DFT results

According to r2SCAN shifted to the HSE06 gap, RbLiO (space group Pnma) has a direct absorption onset at α = 1 μm⁻¹ of 3.94 eV, a computed E_onset − E_g of 0.09 eV, a direct absorption onset at α = 10 μm⁻¹ of 5.08 eV, a direct contribution to the absorption coefficient at 589 nm of 0.00 per μm and a theoretical maximum power conversion efficiency of a 0.5 μm thick solar cell from direct absorption of 0.1 %.

According to r2SCAN+rVV10 shifted to the HSE06 gap, Ac(OH)2I (space group P21/m) has a direct absorption onset at α = 1 μm⁻¹ of 5.02 eV, a computed E_onset − E_g of 0.27 eV, a direct absorption onset at α = 10 μm⁻¹ of 5.78 eV, a direct contribution to the absorption coefficient at 589 nm of 0.00 per μm and a theoretical maximum power conversion efficiency of a 0.5 μm thick solar cell from direct absorption of 0.0 %.

At the r2SCAN+rVV10 shifted to the HSE06 gap level, Rb6OBr4 (space group R-3c) shows a direct absorption onset at α = 1 μm⁻¹ of 2.99 eV, a computed E_onset − E_g of 0.13 eV, a direct absorption onset at α = 10 μm⁻¹ of 5.93 eV, a direct contribution to the absorption coefficient at 589 nm of 0.00 per μm and a theoretical maximum power conversion efficiency of a 0.5 μm thick solar cell from direct absorption of 4.1 %.

At the r2SCAN+rVV10 shifted to the HSE06 gap level, Cs2SiS3 (space group C2/m) shows a direct absorption onset at α = 1 μm⁻¹ of 4.40 eV, a computed E_onset − E_g of 0.34 eV, a direct absorption onset at α = 10 μm⁻¹ of 4.75 eV, a direct contribution to the absorption coefficient at 589 nm of 0.00 per μm and a theoretical maximum power conversion efficiency of a 0.5 μm thick solar cell from direct absorption of 0.0 %.